r2SCAN gives a (110)-oriented surface of NiIrO$_{4}$ (space group Cmmm) (a half-occupied layer of Ni termination above O) a γ$_{surf}$ of 1.53 J m⁻². r2SCAN with HSE06 band edges gives a phosphorus atom occupying a carbon lattice site (PC) in 27R-SiC (site 3a at 0 0 0.25, in the growth that favours it most) an E$_{form}$ (E$_{F}$ at midgap) of 1.53 eV. r2SCAN predicts that a (110)-oriented surface of Ti$_{5}$GaSb$_{2}$ (space group I4/mcm) (Ti$_{2}$Sb$_{2}$ termination above 2 Ti) has a workfunction of 3.93 eV. r2SCAN predicts that a carbon–carbon defect pair (CAs–CAs) in CuAu-I ordered In$_{0.5}$Ga$_{0.5}$As (an ordered alloy) has a minimum computed energy of the pair at 5.87 Å relative to the pair at its shortest separation (total charge -2) of -0.08 eV and a minimum computed energy of the pair at 5.92 Å relative to the pair at its shortest separation (total charge -2) of -0.08 eV. r2SCAN with HSE06 band edges predicts that a carbon atom occupying a nitrogen lattice site (CN) in BaSi$_{2}$O$_{2}$N$_{2}$ (space group Pbcn) has a (+1/0) CTL above the VBM of 0.74 eV, a (+1/0) CTL below the CBM of 3.69 eV, a (0/−1) CTL above the VBM of 2.27 eV and a (0/−1) CTL below the CBM of 2.16 eV. r2SCAN+rVV10 gives a (001)-oriented surface of Ba$_{8}$Bi$_{4}$OF$_{2}$ (space group I4/mmm) (Ba termination above Bi) an average surface energy of 0.41 J m⁻² and a mean tensile surface stress τ (in-plane average) of 0.7 N/m. r2SCAN with HSE06 band edges gives a chlorine atom occupying an oxygen lattice site (ClO) in ordered Sr$_{0.5}$Ca$_{0.5}$O (space group I4$_{1}$/amd) (remark: further charges may be stable) a (+1/0) CTL above the VBM of 5.00 eV and a (+1/0) CTL below the CBM of 0.02 eV. HSE06 gives F on O's site next to Hf on In's site in bixbyite In2O3 (space group Ia-3) (remark: shallow levels aren't counted) an only thermodynamically stable charge state of 2 e. r2SCAN with HSE06 band edges gives F on O's site in Sr9Cu2Zn4O14 (space group C2/m) (site 4i at 0.08 0 0.59) an unpaired-spin count for q = +1 of 0.00, an unpaired-spin count for q = 0 of 1 and an unpaired-spin count for q = -1 of 0.00. HSE06 gives a (11$\bar{2}$0)-oriented surface of ZnAl$_{10}$O$_{16}$ (space group R3m) (a half-occupied layer of Al$_{4}$O$_{8}$ termination above ZnAl$_{6}$O$_{8}$, from the bulk band edges) an IP of 8.19 eV. r2SCAN with HSE06 band edges predicts that Si on Sb's site in double perovskite Ba2YSbO6 (space group Fm-3m) (remark: further charges may be stable) has an unpaired-spin count for q = 0 of 1 and an unpaired-spin count for q = -1 of 0.00. r2SCAN+rVV10 gives the (001) surface of SbAs3Se6 (space group P21/m) (ending in Se over AsSe, from the bulk band edges) an IP of 5.01 eV. r2SCAN with HSE06 band edges predicts that a sulfur atom occupying a phosphorus lattice site (SP) in defect zinc blende Si$_{3}$P$_{4}$ (remark: further charges may be stable) has a (+1/0) CTL above the VBM of 0.97 eV and a (+1/0) CTL below the CBM of 0.04 eV. r2SCAN with HSE06 band edges predicts that a terbium atom occupying a calcium lattice site (TbCa) in titanite-type CaAlTaO$_{5}$ (in the growth that favours it most) (remark: further charges may be stable) has an E$_{form}$ (E$_{F}$ at midgap) of -1.04 eV. r2SCAN with HSE06 band edges predicts that an aluminum atom occupying a zirconium lattice site (AlZr) in CaZr(SO$_{4}$)$_{3}$ (space group R3c) has a PL FWHM (300 K, electron capture, initial charge 0) of 0.88 eV. r2SCAN with HSE06 band edges predicts that a chromium atom occupying a zirconium lattice site (CrZr) in Ba$_{2}$PtZrO$_{6}$ (space group Fm$\bar{3}$m) (remark: further charges may be stable) has a (+2/+1) CTL above the VBM of 0.56 eV, a (+2/+1) CTL below the CBM of 2.75 eV, a (+1/0) CTL above the VBM of 0.88 eV, a (+1/0) CTL below the CBM of 2.44 eV, a (0/−1) CTL above the VBM of 1.31 eV and a (0/−1) CTL below the CBM of 2.00 eV.